DFT results

Task: estimate the r2SCAN result for orthorhombic Fe7Ni5 (Cmmm, #65).
Answer: shear modulus μ 63 GPa and modulus of elasticity 171 GPa

Q: What does r²SCAN+rVV10 give for CaMnSe2 (P3m1)?
A: The shear modulus μ is 15 GPa and the modulus of elasticity is 41 GPa.

Task: estimate the r²SCAN+rVV10 result for orthorhombic YTe2 (Immm, #71).
Answer: shear modulus μ 23.5 GPa and modulus of elasticity 61 GPa

Q: What does r2SCAN give for rhombohedral ZnAlAsSe (R3m, #160)?
A: The shear modulus μ is 38 GPa and the modulus of elasticity is 95.5 GPa.

Task: estimate the r2SCAN result for hexagonal NiSc3AlS7 (P6_3, #173).
Answer: shear modulus μ 38 GPa and modulus of elasticity 99 GPa

Task: estimate the r2SCAN result for NiCoS4 (P21/c).
Answer: shear modulus μ 70 GPa and modulus of elasticity 171 GPa

Measurements on Cr (Im-3m) find a shear modulus of 114.72 GPa (298 K, quasi-isotropic) and a Young's modulus of 279.2 GPa (298 K).
Q: What does r2SCAN give for A15 Cr?
A: The shear modulus μ is 124 GPa and the modulus of elasticity is 323 GPa.

Task: estimate the r2SCAN result for monoclinic AgMgGaSe3 (Cm, #8).
Answer: shear modulus μ 16 GPa and modulus of elasticity 45 GPa

Q: What does r2SCAN give for cubic LaAg3Ni4O12 (Im-3, #204)?
A: The shear modulus μ is 90 GPa and the modulus of elasticity is 235 GPa.

Task: estimate the r2SCAN result for Nd3Ni2Al5 (P4/mbm).
Answer: shear modulus μ 44 GPa and modulus of elasticity 113 GPa

Task: estimate the r²SCAN+U+rVV10 result for rhombohedral Cr3MoO6 (R3, #146).
Answer: shear modulus μ 102 GPa and modulus of elasticity 267 GPa

Task: estimate the r2SCAN result for triclinic CsCa(N3)3·H2O (P-1, #2).
Answer: shear modulus μ 9 GPa and modulus of elasticity 23 GPa

Task: estimate the r2SCAN result for monoclinic Hg2Ge2AsP3 (C2, #5).
Answer: shear modulus μ 38 GPa and modulus of elasticity 96 GPa

Task: estimate the r2SCAN result for orthorhombic Nd2Co3Al9 (Cmcm, #63).
Answer: shear modulus μ 78 GPa and modulus of elasticity 191 GPa

Task: estimate the r2SCAN result for tetragonal Na2PdH4 (I4/mmm, #139).
Answer: shear modulus μ 13 GPa and modulus of elasticity 32 GPa

Task: estimate the r2SCAN result for orthorhombic MgZr2O5 (Cmcm, #63).
Answer: shear modulus μ 63 GPa and modulus of elasticity 166 GPa